Relaxed structures from a DFT study of the reaction Si-H* + Zr(NMe2)4 → Si-NMe2* + ZrH(NMe2)3 (ligand's swap with surface hydrogen) on Si(100)-(2×1), with one H on each dimer atom

They can include metastable forms, forms that only their symmetry keeps from distorting, and reference structures, such as a clean host or a free molecule. Many lattices were held, and may come from another functional. Learned potentials proposed many of the starting structures, and made any amorphous part.

A slab (8 C, 48 H, 4 N, 56 Si and 1 Zr atoms), relaxed in r2SCAN+rVV10 with the first 32 atoms held:
117
Lattice="10.8715 0 0 0 10.8715 0 0 0 30" pbc="T T F"
H 0.806 0.806 6.005
H 6.239 0.804 6
H 1.912 1.912 6.005
H 7.35 1.914 6
H 3.524 3.524 6.005
H 8.957 3.522 6
H 4.63 4.63 6.005
H 10.068 4.632 6
H 0.804 6.239 6
H 6.242 6.242 6.005
H 7.348 7.348 6.005
H 1.914 7.35 6
H 3.522 8.957 6
H 8.959 8.959 6.005
H 4.632 10.068 6
H 10.066 10.066 6.005
Si 0 0 6.928
Si 5.436 0 6.928
Si 2.718 2.718 6.928
Si 8.154 2.718 6.928
Si 0 5.436 6.928
Si 5.436 5.436 6.928
Si 2.718 8.154 6.928
Si 8.154 8.154 6.928
Si 4.077 1.359 8.287
Si 9.513 1.359 8.287
Si 1.359 4.077 8.287
Si 6.795 4.077 8.287
Si 4.077 6.795 8.287
Si 9.513 6.795 8.287
Si 1.359 9.513 8.287
Si 6.795 9.513 8.287
Si 8.129 0.022 9.642
Si 5.46 2.693 9.642
Si 10.85 2.74 9.643
Si 8.176 5.412 9.641
Si 2.694 5.459 9.641
Si 0.023 8.133 9.643
Si 5.411 8.18 9.642
Si 2.74 10.849 9.643
Si 1.359 1.358 10.92
Si 4.074 4.073 10.912
Si 6.795 6.797 10.911
Si 9.511 9.514 10.918
Si 6.791 1.354 11.084
Si 9.511 4.073 11.079
Si 1.362 6.799 11.081
Si 4.076 9.516 11.085
Si 10.867 0.003 12.236
Si 2.725 2.711 12.234
Si 5.43 5.441 12.217
Si 8.152 8.153 12.23
Si 8.152 2.711 12.479
Si 0.001 5.437 12.471
Si 2.718 8.16 12.487
Si 5.434 10.87 12.494
Si 9.582 1.281 13.733
Si 3.998 1.433 13.745
Si 1.437 4.005 13.705
Si 6.711 4.153 13.697
Si 4.158 6.723 13.72
Si 9.44 6.867 13.715
Si 6.874 9.432 13.728
Si 1.277 9.592 13.728
Si 0.501 2.231 14.932
Si 4.926 3.245 14.932
Si 3.219 4.937 14.928
Si 7.652 5.924 14.918
Si 5.958 7.633 14.94
Si 10.363 8.653 14.942
Si 8.662 10.353 14.95
Si 2.191 0.515 14.952
H 0.14 2.645 16.319
H 5.317 2.922 16.334
H 2.836 5.31 16.323
H 8.026 5.505 16.299
H 5.601 7.995 16.342
H 10.74 8.265 16.335
H 2.534 0.136 16.354
H 5.154 10.568 16.383
H 8.288 10.698 16.353
H 6.365 0.817 17.036
C 5.506 0.197 17.305
H 10.415 0.456 17.271
H 4.689 0.868 17.626
H 8.62 2.225 17.66
H 4.275 8.751 17.985
C 10.276 0.186 18.333
H 8.863 6.474 18.313
H 7.153 6.935 18.338
N 5.859 10.123 18.331
H 10.512 9.993 18.428
C 8.601 1.862 18.703
N 8.933 0.456 18.782
C 4.716 9.359 18.792
H 0.154 0.758 18.905
C 8.05 6.843 18.958
H 7.592 2.05 19.093
H 3.918 10.011 19.188
H 9.3 2.489 19.28
Zr 7.544 9.98 19.508
N 8.382 8.115 19.551
H 5.007 8.67 19.597
H 7.862 6.069 19.72
H 10.462 7.755 19.777
C 9.58 8.061 20.363
H 5.699 1.181 20.636
H 9.809 9.049 20.793
H 9.48 7.358 21.206
N 6.913 10.517 21.41
C 6.012 0.762 21.6
H 5.096 0.459 22.135
H 6.474 1.575 22.185
H 7.954 9.063 22.514
C 7.286 9.916 22.67
H 6.404 9.546 23.22
H 7.801 10.629 23.334

A slab (8 C, 48 H, 4 N, 56 Si and 1 Zr atoms), relaxed in r2SCAN+rVV10 with the first 32 atoms held:
117
Lattice="10.8715 0 0 0 10.8715 0 0 0 30" pbc="T T F"
H 0.806 0.806 6.005
H 6.239 0.804 6
H 1.912 1.912 6.005
H 7.35 1.914 6
H 3.524 3.524 6.005
H 8.957 3.522 6
H 4.63 4.63 6.005
H 10.068 4.632 6
H 0.804 6.239 6
H 6.242 6.242 6.005
H 7.348 7.348 6.005
H 1.914 7.35 6
H 3.522 8.957 6
H 8.959 8.959 6.005
H 4.632 10.068 6
H 10.066 10.066 6.005
Si 0 0 6.928
Si 5.436 0 6.928
Si 2.718 2.718 6.928
Si 8.154 2.718 6.928
Si 0 5.436 6.928
Si 5.436 5.436 6.928
Si 2.718 8.154 6.928
Si 8.154 8.154 6.928
Si 4.077 1.359 8.287
Si 9.513 1.359 8.287
Si 1.359 4.077 8.287
Si 6.795 4.077 8.287
Si 4.077 6.795 8.287
Si 9.513 6.795 8.287
Si 1.359 9.513 8.287
Si 6.795 9.513 8.287
Si 8.131 0.025 9.639
Si 5.471 2.69 9.636
Si 10.849 2.734 9.648
Si 8.178 5.402 9.645
Si 2.695 5.463 9.634
Si 0.025 8.141 9.636
Si 5.407 8.179 9.643
Si 2.727 10.851 9.657
Si 4.087 4.078 10.888
Si 6.793 6.79 10.904
Si 9.515 9.52 10.911
Si 1.327 1.345 10.951
Si 6.8 1.354 11.084
Si 9.509 4.055 11.093
Si 1.366 6.812 11.066
Si 4.075 9.518 11.09
Si 2.743 2.715 12.195
Si 5.43 5.437 12.217
Si 8.155 8.158 12.197
Si 10.81 0.002 12.3
Si 0.008 5.448 12.441
Si 8.159 2.684 12.517
Si 2.711 8.164 12.493
Si 5.468 10.848 12.484
Si 1.477 4.042 13.644
Si 4.022 1.432 13.694
Si 6.713 4.147 13.701
Si 4.173 6.737 13.718
Si 9.433 6.862 13.674
Si 6.979 9.476 13.715
Si 1.253 9.585 13.751
Si 9.534 1.251 13.868
Si 2.204 0.55 14.893
Si 0.539 2.29 14.859
Si 4.924 3.23 14.924
Si 3.236 4.944 14.92
Si 7.653 5.938 14.892
Si 5.989 7.676 14.885
Si 10.357 8.585 14.969
Si 8.686 10.321 15.323
H 0.283 2.777 16.249
H 2.558 0.237 16.306
H 5.302 2.854 16.324
H 2.829 5.299 16.315
H 8.067 5.543 16.273
H 5.643 8.018 16.302
H 10.859 8.039 16.268
H 7.432 9.986 16.263
H 8.916 2.183 16.602
H 5.311 10.869 16.61
N 9.263 0.122 17.071
H 0.385 0.891 17.141
H 4.102 9.742 17.238
H 7.53 1.336 17.287
C 8.627 1.425 17.341
H 0.242 10.009 17.285
C 4.857 10.488 17.53
C 10.647 0.087 17.556
H 4.322 0.45 18.015
H 9.952 6.422 18.077
H 8.892 1.781 18.341
H 7.583 5.75 18.338
Zr 7.872 9.675 18.313
N 5.85 9.909 18.399
H 10.659 0.191 18.649
N 8.348 7.704 18.582
H 10.428 8.048 18.571
H 6.371 6.99 18.669
C 9.709 7.245 18.767
C 7.387 6.667 18.91
H 4.536 8.571 19.39
C 5.259 9.373 19.612
H 9.879 6.885 19.794
H 7.426 6.405 19.98
H 6.818 1.115 20.056
N 8.377 10.577 20.114
H 4.729 10.152 20.183
H 6.029 8.954 20.273
H 10.014 9.319 20.534
C 7.64 0.802 20.707
H 8.284 1.68 20.887
C 9.448 10.141 20.983
H 10.162 0.084 21.198
H 7.208 0.519 21.682
H 9.067 9.786 21.955

A slab (8 C, 48 H, 4 N, 56 Si and 1 Zr atoms), relaxed in r2SCAN+rVV10 with the first 32 atoms held:
117
Lattice="10.8715 0 0 0 10.8715 0 0 0 30" pbc="T T F"
H 0.806 0.806 6.005
H 6.239 0.804 6
H 1.912 1.912 6.005
H 7.35 1.914 6
H 3.524 3.524 6.005
H 8.957 3.522 6
H 4.63 4.63 6.005
H 10.068 4.632 6
H 0.804 6.239 6
H 6.242 6.242 6.005
H 7.348 7.348 6.005
H 1.914 7.35 6
H 3.522 8.957 6
H 8.959 8.959 6.005
H 4.632 10.068 6
H 10.066 10.066 6.005
Si 0 0 6.928
Si 5.436 0 6.928
Si 2.718 2.718 6.928
Si 8.154 2.718 6.928
Si 0 5.436 6.928
Si 5.436 5.436 6.928
Si 2.718 8.154 6.928
Si 8.154 8.154 6.928
Si 4.077 1.359 8.287
Si 9.513 1.359 8.287
Si 1.359 4.077 8.287
Si 6.795 4.077 8.287
Si 4.077 6.795 8.287
Si 9.513 6.795 8.287
Si 1.359 9.513 8.287
Si 6.795 9.513 8.287
Si 8.126 0.022 9.643
Si 5.466 2.687 9.638
Si 10.848 2.741 9.642
Si 8.175 5.414 9.647
Si 2.695 5.458 9.637
Si 0.017 8.138 9.637
Si 5.421 8.177 9.642
Si 2.738 10.851 9.649
Si 1.341 1.351 10.926
Si 4.083 4.071 10.897
Si 6.802 6.805 10.929
Si 9.508 9.515 10.918
Si 6.797 1.358 11.09
Si 9.5 4.062 11.082
Si 1.361 6.806 11.063
Si 4.098 9.522 11.079
Si 2.727 2.712 12.21
Si 5.435 5.427 12.216
Si 10.83 0.012 12.25
Si 8.162 8.169 12.259
Si 10.867 5.444 12.443
Si 5.45 0 12.511
Si 8.17 2.679 12.501
Si 2.736 8.161 12.453
Si 3.994 1.442 13.738
Si 1.43 4.016 13.658
Si 6.72 4.136 13.698
Si 4.142 6.71 13.697
Si 9.453 6.857 13.719
Si 1.307 9.6 13.674
Si 9.508 1.19 13.805
Si 6.874 9.43 13.781
Si 0.464 2.253 14.844
Si 2.145 0.552 14.899
Si 4.901 3.266 14.923
Si 3.187 4.944 14.906
Si 7.654 5.912 14.917
Si 5.943 7.589 14.917
Si 10.469 8.612 14.912
Si 8.654 10.147 15.213
H 7.155 1.637 16.17
H 4.361 9.943 16.183
H 2.381 0.204 16.33
H 0.198 2.687 16.253
H 5.252 2.934 16.338
H 2.802 5.317 16.301
H 8.004 5.518 16.314
H 5.597 7.901 16.342
H 0.08 8.177 16.26
H 8.141 8.852 16.266
H 5.95 10.677 16.252
H 8.794 2.263 16.403
N 8.539 0.185 16.831
C 8.044 1.571 16.8
C 5.028 10.524 16.842
H 10.664 0.457 16.932
H 4.58 0.646 16.994
C 9.83 0.105 17.55
H 7.78 1.891 17.814
H 9.737 7.287 17.802
H 10.049 9.936 17.83
Zr 7.316 9.511 18.086
N 5.311 9.846 18.079
H 8.911 5.864 18.448
H 3.42 8.958 18.386
H 9.779 0.704 18.462
C 9.146 6.922 18.645
N 7.949 7.709 18.81
C 4.14 9.626 18.887
H 3.615 10.572 19.095
H 6.214 1.101 19.582
H 6.748 6.18 19.65
H 9.776 6.949 19.55
H 4.415 9.178 19.844
N 7.733 10.541 19.848
C 7.107 7.196 19.872
H 6.223 7.831 20.013
C 7.052 0.882 20.251
H 7.725 1.759 20.254
H 9.298 9.296 20.487
H 9.569 0.151 20.805
H 7.64 7.163 20.837
C 8.802 10.228 20.77
H 6.649 0.794 21.274
H 8.424 10.115 21.8

A slab (8 C, 48 H, 4 N, 56 Si and 1 Zr atoms), relaxed in r2SCAN+rVV10 with the first 32 atoms held:
117
Lattice="10.8715 0 0 0 10.8715 0 0 0 30" pbc="T T F"
H 0.806 0.806 6.005
H 6.239 0.804 6
H 1.912 1.912 6.005
H 7.35 1.914 6
H 3.524 3.524 6.005
H 8.957 3.522 6
H 4.63 4.63 6.005
H 10.068 4.632 6
H 0.804 6.239 6
H 6.242 6.242 6.005
H 7.348 7.348 6.005
H 1.914 7.35 6
H 3.522 8.957 6
H 8.959 8.959 6.005
H 4.632 10.068 6
H 10.066 10.066 6.005
Si 0 0 6.928
Si 5.436 0 6.928
Si 2.718 2.718 6.928
Si 8.154 2.718 6.928
Si 0 5.436 6.928
Si 5.436 5.436 6.928
Si 2.718 8.154 6.928
Si 8.154 8.154 6.928
Si 4.077 1.359 8.287
Si 9.513 1.359 8.287
Si 1.359 4.077 8.287
Si 6.795 4.077 8.287
Si 4.077 6.795 8.287
Si 9.513 6.795 8.287
Si 1.359 9.513 8.287
Si 6.795 9.513 8.287
Si 8.129 0.02 9.641
Si 5.463 2.692 9.64
Si 10.847 2.741 9.642
Si 8.174 5.413 9.644
Si 2.694 5.459 9.639
Si 0.023 8.135 9.639
Si 5.417 8.177 9.643
Si 2.738 10.849 9.646
Si 1.349 1.355 10.92
Si 4.083 4.079 10.905
Si 6.796 6.797 10.924
Si 9.514 9.516 10.916
Si 6.794 1.352 11.083
Si 9.503 4.068 11.081
Si 1.361 6.802 11.073
Si 4.084 9.515 11.082
Si 10.852 0.007 12.246
Si 2.731 2.712 12.212
Si 5.428 5.438 12.233
Si 8.172 8.149 12.238
Si 8.146 2.701 12.487
Si 10.867 5.44 12.457
Si 2.722 8.161 12.473
Si 5.442 10.867 12.497
Si 3.997 1.438 13.734
Si 1.441 4.012 13.669
Si 6.713 4.143 13.71
Si 4.147 6.733 13.726
Si 9.444 6.851 13.729
Si 6.888 9.426 13.734
Si 1.282 9.588 13.707
Si 9.554 1.264 13.766
Si 2.177 0.525 14.92
Si 0.505 2.248 14.892
Si 4.902 3.254 14.931
Si 3.198 4.944 14.918
Si 7.66 5.906 14.945
Si 5.985 7.608 14.922
Si 10.401 8.625 14.943
Si 8.681 10.285 15.007
H 6.376 0.694 16.005
H 2.487 0.178 16.336
H 7.656 1.892 16.294
H 0.201 2.698 16.283
H 5.243 2.915 16.346
H 2.792 5.303 16.311
H 8.039 5.443 16.306
H 5.591 8.034 16.305
H 8.167 8.041 16.322
H 0.001 8.254 16.307
C 7.212 0.951 16.659
H 4.786 10.214 16.676
N 8.201 10.733 16.682
H 9.773 1.238 17.115
C 9.347 0.305 17.504
H 5.239 5.449 17.51
H 10.125 10.41 17.528
H 6.817 1.118 17.666
C 4.585 10.188 17.75
H 3.658 9.606 17.895
H 4.649 7.035 18.048
Zr 7.382 8.539 18.021
H 4.368 0.35 18.07
H 9.942 7.368 18.186
C 5.306 6.204 18.317
H 7.457 4.688 18.381
H 9.011 0.485 18.53
N 6.666 6.651 18.522
N 5.689 9.611 18.47
H 0.092 8.604 18.926
C 7.462 5.566 19.052
C 10.079 7.966 19.097
H 4.898 5.729 19.226
H 8.503 5.864 19.195
N 8.895 8.745 19.388
H 10.327 7.272 19.916
C 5.395 9.461 19.884
H 7.074 5.224 20.027
H 4.464 8.894 20.048
H 6.195 8.906 20.393
H 5.292 10.433 20.391
H 9.9 10.203 20.538
C 9.039 9.516 20.597
H 8.147 10.121 20.783
H 9.202 8.873 21.477

A slab (8 C, 48 H, 4 N, 56 Si and 1 Zr atoms), relaxed in r2SCAN+rVV10 with the first 32 atoms held:
117
Lattice="10.8715 0 0 0 10.8715 0 0 0 30" pbc="T T F"
H 0.806 0.806 6.005
H 6.239 0.804 6
H 1.912 1.912 6.005
H 7.35 1.914 6
H 3.524 3.524 6.005
H 8.957 3.522 6
H 4.63 4.63 6.005
H 10.068 4.632 6
H 0.804 6.239 6
H 6.242 6.242 6.005
H 7.348 7.348 6.005
H 1.914 7.35 6
H 3.522 8.957 6
H 8.959 8.959 6.005
H 4.632 10.068 6
H 10.066 10.066 6.005
Si 0 0 6.928
Si 5.436 0 6.928
Si 2.718 2.718 6.928
Si 8.154 2.718 6.928
Si 0 5.436 6.928
Si 5.436 5.436 6.928
Si 2.718 8.154 6.928
Si 8.154 8.154 6.928
Si 4.077 1.359 8.287
Si 9.513 1.359 8.287
Si 1.359 4.077 8.287
Si 6.795 4.077 8.287
Si 4.077 6.795 8.287
Si 9.513 6.795 8.287
Si 1.359 9.513 8.287
Si 6.795 9.513 8.287
Si 8.131 0.022 9.643
Si 5.46 2.692 9.641
Si 10.847 2.742 9.642
Si 8.176 5.413 9.642
Si 2.693 5.46 9.641
Si 0.021 8.132 9.642
Si 5.415 8.177 9.643
Si 2.743 10.849 9.641
Si 1.359 1.359 10.911
Si 4.077 4.075 10.909
Si 6.798 6.797 10.918
Si 9.509 9.511 10.92
Si 6.797 1.358 11.084
Si 9.508 4.076 11.083
Si 1.356 6.796 11.081
Si 4.08 9.514 11.081
Si 0 0.003 12.226
Si 2.717 2.718 12.222
Si 5.436 5.431 12.222
Si 8.152 8.154 12.243
Si 8.152 2.715 12.488
Si 10.865 5.437 12.481
Si 2.718 8.156 12.475
Si 5.44 10.87 12.487
Si 9.591 1.278 13.724
Si 3.999 1.438 13.715
Si 1.431 4 13.71
Si 6.712 4.151 13.723
Si 4.152 6.718 13.705
Si 9.435 6.869 13.734
Si 6.873 9.437 13.741
Si 1.284 9.591 13.713
Si 2.216 0.506 14.932
Si 0.511 2.211 14.934
Si 4.909 3.237 14.931
Si 3.213 4.938 14.923
Si 7.639 5.935 14.945
Si 5.932 7.638 14.939
Si 10.374 8.663 14.939
Si 8.672 10.364 14.953
H 2.614 0.119 16.318
H 0.139 2.605 16.323
H 5.25 2.88 16.336
H 2.839 5.316 16.319
H 8.01 5.536 16.335
H 5.511 7.998 16.324
H 10.773 8.299 16.332
H 8.341 10.748 16.359
H 7.833 2.335 16.495
H 6.081 0.561 17.195
H 8.406 7.889 17.247
C 7.964 2.514 17.581
H 8.993 2.846 17.742
H 7.288 3.345 17.844
H 7.117 8.979 17.782
H 0.212 10.812 17.774
C 7.898 8.302 18.139
C 6.324 0.876 18.227
H 1.25 1.323 18.153
N 7.69 1.334 18.359
H 5.598 1.655 18.512
C 0.766 0.433 18.587
H 7.401 7.452 18.639
H 10.43 7.644 18.705
H 6.136 0.011 18.884
H 1.569 10.615 18.899
N 8.815 8.987 19.012
C 9.847 8.106 19.519
Zr 8.817 0.107 19.576
N 10.755 0.78 19.681
H 9.426 7.286 20.124
H 10.553 8.657 20.154
H 1.055 2.374 20.431
C 0.587 1.432 20.761
H 1.393 0.796 21.165
H 7.472 2.261 21.26
N 8.126 0.28 21.505
H 10.771 1.663 21.578
C 7.546 1.494 22.038
H 8.634 9.194 22.075
H 6.533 1.323 22.438
C 8.197 10.104 22.5
H 8.151 1.908 22.862
H 7.2 9.841 22.89
H 8.814 10.404 23.363

A slab (8 C, 48 H, 4 N, 56 Si and 1 Zr atoms), relaxed in r2SCAN+rVV10 with the first 32 atoms held:
117
Lattice="10.8715 0 0 0 10.8715 0 0 0 30" pbc="T T F"
H 0.806 0.806 6.005
H 6.239 0.804 6
H 1.912 1.912 6.005
H 7.35 1.914 6
H 3.524 3.524 6.005
H 8.957 3.522 6
H 4.63 4.63 6.005
H 10.068 4.632 6
H 0.804 6.239 6
H 6.242 6.242 6.005
H 7.348 7.348 6.005
H 1.914 7.35 6
H 3.522 8.957 6
H 8.959 8.959 6.005
H 4.632 10.068 6
H 10.066 10.066 6.005
Si 0 0 6.928
Si 5.436 0 6.928
Si 2.718 2.718 6.928
Si 8.154 2.718 6.928
Si 0 5.436 6.928
Si 5.436 5.436 6.928
Si 2.718 8.154 6.928
Si 8.154 8.154 6.928
Si 4.077 1.359 8.287
Si 9.513 1.359 8.287
Si 1.359 4.077 8.287
Si 6.795 4.077 8.287
Si 4.077 6.795 8.287
Si 9.513 6.795 8.287
Si 1.359 9.513 8.287
Si 6.795 9.513 8.287
Si 8.131 0.023 9.644
Si 5.459 2.694 9.643
Si 10.848 2.74 9.641
Si 8.177 5.411 9.641
Si 2.695 5.459 9.643
Si 0.022 8.131 9.642
Si 5.413 8.177 9.641
Si 2.743 10.849 9.641
Si 1.36 1.359 10.913
Si 4.076 4.075 10.916
Si 6.795 6.794 10.912
Si 9.512 9.512 10.918
Si 6.795 1.359 11.085
Si 9.508 4.071 11.081
Si 1.358 6.795 11.082
Si 4.08 9.515 11.081
Si 0.004 0 12.228
Si 2.716 2.716 12.23
Si 5.439 5.434 12.226
Si 8.149 8.152 12.23
Si 5.438 0.001 12.488
Si 8.152 2.715 12.491
Si 10.866 5.431 12.475
Si 2.721 8.157 12.477
Si 9.592 1.274 13.725
Si 3.999 1.437 13.726
Si 1.428 3.998 13.717
Si 6.715 4.155 13.727
Si 4.154 6.721 13.71
Si 9.432 6.864 13.714
Si 6.876 9.437 13.729
Si 1.289 9.59 13.719
Si 2.211 0.508 14.945
Si 0.504 2.21 14.943
Si 4.91 3.242 14.933
Si 3.213 4.941 14.924
Si 7.643 5.944 14.945
Si 5.937 7.648 14.937
Si 10.374 8.646 14.922
Si 8.679 10.349 14.942
H 2.598 0.133 16.338
H 0.121 2.595 16.334
H 5.252 2.899 16.341
H 2.84 5.316 16.321
H 8.025 5.564 16.339
H 5.537 8.026 16.325
H 10.749 8.254 16.312
H 8.351 10.691 16.359
H 6.047 0.333 16.644
H 7.79 2.113 16.679
C 6.031 0.389 17.751
C 7.707 2.102 17.784
H 8.548 8.596 17.77
H 5.224 1.092 18.016
H 1.152 9.776 18.025
H 6.987 2.89 18.057
H 7.142 7.574 18.099
H 5.758 10.271 18.131
H 8.687 2.393 18.182
N 7.306 0.808 18.284
H 0.854 1.387 18.409
C 8.079 7.955 18.536
H 8.751 7.094 18.685
H 0.064 8.661 18.873
C 0.592 9.616 18.962
N 10.539 10.694 19.226
C 0.351 1.093 19.346
H 10.519 1.895 19.608
Zr 8.508 10.63 19.616
N 7.85 8.698 19.759
H 1.338 9.513 19.768
H 1.12 1.069 20.137
H 6.209 7.55 20.438
C 7.194 7.91 20.776
H 6.377 1.598 20.987
H 7.786 7.021 21.049
N 8.222 0.697 21.423
H 7.046 8.509 21.677
C 7.118 1.558 21.791
H 7.454 2.588 21.994
H 10.072 0.013 22.156
C 9.232 0.646 22.462
H 6.612 1.2 22.702
H 9.634 1.647 22.693
H 8.828 0.235 23.401

A slab (8 C, 48 H, 4 N, 56 Si and 1 Zr atoms), relaxed in r2SCAN+rVV10 with the first 32 atoms held:
117
Lattice="10.8715 0 0 0 10.8715 0 0 0 30" pbc="T T F"
H 0.806 0.806 6.005
H 6.239 0.804 6
H 1.912 1.912 6.005
H 7.35 1.914 6
H 3.524 3.524 6.005
H 8.957 3.522 6
H 4.63 4.63 6.005
H 10.068 4.632 6
H 0.804 6.239 6
H 6.242 6.242 6.005
H 7.348 7.348 6.005
H 1.914 7.35 6
H 3.522 8.957 6
H 8.959 8.959 6.005
H 4.632 10.068 6
H 10.066 10.066 6.005
Si 0 0 6.928
Si 5.436 0 6.928
Si 2.718 2.718 6.928
Si 8.154 2.718 6.928
Si 0 5.436 6.928
Si 5.436 5.436 6.928
Si 2.718 8.154 6.928
Si 8.154 8.154 6.928
Si 4.077 1.359 8.287
Si 9.513 1.359 8.287
Si 1.359 4.077 8.287
Si 6.795 4.077 8.287
Si 4.077 6.795 8.287
Si 9.513 6.795 8.287
Si 1.359 9.513 8.287
Si 6.795 9.513 8.287
Si 8.131 0.023 9.642
Si 5.46 2.693 9.643
Si 10.85 2.739 9.643
Si 8.177 5.411 9.64
Si 2.695 5.459 9.641
Si 0.023 8.132 9.643
Si 5.41 8.18 9.641
Si 2.74 10.85 9.642
Si 1.359 1.358 10.92
Si 4.075 4.075 10.914
Si 6.795 6.796 10.907
Si 9.512 9.514 10.917
Si 6.795 1.356 11.084
Si 9.51 4.073 11.08
Si 1.362 6.797 11.081
Si 4.076 9.518 11.084
Si -0.001 0 12.237
Si 2.721 2.716 12.234
Si 5.435 5.439 12.219
Si 8.149 8.153 12.223
Si 5.436 0 12.49
Si 8.154 2.712 12.484
Si -0.001 5.434 12.473
Si 2.718 8.16 12.484
Si 9.586 1.277 13.733
Si 4.003 1.439 13.735
Si 1.43 4.001 13.715
Si 6.715 4.154 13.707
Si 4.159 6.725 13.713
Si 9.438 6.871 13.705
Si 6.874 9.431 13.723
Si 1.28 9.589 13.731
Si 2.209 0.51 14.947
Si 0.506 2.215 14.943
Si 4.918 3.253 14.931
Si 3.215 4.946 14.924
Si 7.659 5.932 14.921
Si 5.955 7.633 14.938
Si 10.358 8.651 14.94
Si 8.657 10.355 14.946
H 2.587 0.133 16.342
H 5.85 0.458 16.321
H 0.137 2.612 16.335
H 5.28 2.934 16.339
H 2.843 5.323 16.321
H 8.055 5.53 16.302
H 5.58 7.984 16.34
H 10.727 8.242 16.328
H 8.252 10.701 16.341
H 7.525 2.116 17.329
C 5.597 0.202 17.368
H 5.263 10.032 17.374
H 0.268 10.398 17.417
H 4.741 0.839 17.648
H 9.931 0.771 17.776
H 6.544 6.225 18.156
C 10.535 10.848 18.224
N 6.719 0.387 18.251
C 7.156 1.763 18.31
H 6.345 2.445 18.615
H 8.188 6.58 18.708
H 4.712 7.848 18.724
H 0.375 0.445 18.926
H 0.166 8.23 18.864
N 9.695 9.879 18.874
H 7.976 1.884 19.03
C 7.132 6.652 18.984
N 6.766 8.023 19.238
Zr 7.705 9.84 19.384
C 5.359 8.166 19.558
C 10.447 8.848 19.559
H 5.107 9.217 19.775
H 6.963 6.011 19.865
H 9.771 8.166 20.099
H 0.268 9.27 20.307
H 5.075 7.578 20.445
H 9.198 1.004 21.006
N 7.701 10.443 21.367
C 8.547 0.655 21.816
H 6.265 9.094 22.099
H 7.962 1.521 22.171
C 6.894 9.919 22.445
H 9.203 0.345 22.647
H 6.232 10.688 22.878
H 7.518 9.534 23.27

A slab (8 C, 48 H, 4 N, 56 Si and 1 Zr atoms), relaxed in r2SCAN+rVV10 with the first 32 atoms held:
117
Lattice="10.8715 0 0 0 10.8715 0 0 0 30" pbc="T T F"
H 0.806 0.806 6.006
H 6.239 0.804 6
H 1.912 1.912 6.006
H 7.35 1.914 6
H 3.524 3.524 6.006
H 8.957 3.522 6
H 4.63 4.63 6.006
H 10.068 4.632 6
H 0.804 6.239 6
H 6.242 6.242 6.006
H 7.348 7.348 6.006
H 1.914 7.35 6
H 3.522 8.957 6
H 8.959 8.959 6.006
H 4.632 10.068 6
H 10.066 10.066 6.006
Si 0 0 6.928
Si 5.436 0 6.928
Si 2.718 2.718 6.928
Si 8.154 2.718 6.928
Si 0 5.436 6.928
Si 5.436 5.436 6.928
Si 2.718 8.154 6.928
Si 8.154 8.154 6.928
Si 4.077 1.359 8.287
Si 9.513 1.359 8.287
Si 1.359 4.077 8.287
Si 6.795 4.077 8.287
Si 4.077 6.795 8.287
Si 9.513 6.795 8.287
Si 1.359 9.513 8.287
Si 6.795 9.513 8.287
Si 8.131 0.022 9.644
Si 5.461 2.692 9.642
Si 10.847 2.743 9.642
Si 8.177 5.414 9.643
Si 2.694 5.459 9.642
Si 0.021 8.132 9.643
Si 5.415 8.177 9.643
Si 2.743 10.849 9.641
Si 1.359 1.36 10.911
Si 4.078 4.075 10.91
Si 6.798 6.797 10.919
Si 9.51 9.511 10.921
Si 6.797 1.358 11.085
Si 9.508 4.076 11.083
Si 1.357 6.796 11.081
Si 4.08 9.515 11.082
Si 0.001 0.003 12.226
Si 2.718 2.718 12.223
Si 5.438 5.432 12.224
Si 8.152 8.155 12.244
Si 5.44 -0.001 12.488
Si 8.153 2.716 12.488
Si 10.865 5.438 12.481
Si 2.718 8.157 12.476
Si 9.592 1.279 13.723
Si 4 1.439 13.717
Si 1.432 4.001 13.71
Si 6.714 4.152 13.724
Si 4.153 6.719 13.706
Si 9.435 6.87 13.736
Si 6.872 9.438 13.742
Si 1.284 9.592 13.715
Si 2.215 0.507 14.935
Si 0.512 2.212 14.932
Si 4.911 3.239 14.931
Si 3.214 4.939 14.924
Si 7.64 5.936 14.947
Si 5.933 7.638 14.94
Si 10.374 8.666 14.942
Si 8.672 10.366 14.951
H 2.606 0.123 16.324
H 0.143 2.607 16.322
H 5.255 2.884 16.336
H 2.839 5.316 16.32
H 8.01 5.54 16.338
H 5.511 7.997 16.326
H 10.768 8.305 16.337
H 8.341 10.753 16.356
H 7.881 2.343 16.482
H 6.114 0.592 17.2
H 8.328 7.94 17.223
C 8.014 2.532 17.565
H 9.045 2.86 17.724
H 0.101 0.036 17.776
H 7.343 3.369 17.821
H 7.078 9.05 17.804
C 7.851 8.349 18.134
C 6.361 0.916 18.228
H 1.218 1.331 18.229
N 7.731 1.362 18.355
H 5.643 1.704 18.506
C 0.713 0.427 18.605
H 7.344 7.502 18.628
H 10.36 7.602 18.632
H 1.493 10.546 18.812
H 6.163 0.06 18.895
N 8.804 8.997 18.996
C 9.818 8.076 19.467
Zr 8.809 0.114 19.59
N 10.767 0.706 19.767
H 9.385 7.264 20.075
H 10.559 8.598 20.085
H 1.183 2.15 20.62
C 0.674 1.206 20.876
H 1.458 0.492 21.18
H 7.069 2.118 21.215
N 8.019 0.266 21.482
H 0.03 1.391 21.739
C 7.2 1.349 21.983
H 8.801 9.273 22.064
H 6.2 0.999 22.288
C 8.188 10.088 22.465
H 7.223 9.654 22.775
H 7.656 1.829 22.864
H 8.685 10.462 23.375
